1. amorphous oxide of Ga and Zn in the atomic ratio 1:2, Zn atom (bonded to 4 O; 3.67 Å from the defect) at an O vacancy (charge +2; the missing O was bonded to 1 Ga and 3 Zn; nearest metals Zn at 2.1 Å, Ga at 2.3 Å, Zn at 2.5 Å, Zn at 2.7 Å and Zn at 2.9 Å): HSE06 on r2SCAN geometries (remark: such values missed their lab check; a learned potential made the glass; includes a lasting rearrangement of the glass) electric quadrupole interaction constant C_Q(⁶⁷Zn) 48.5 MHz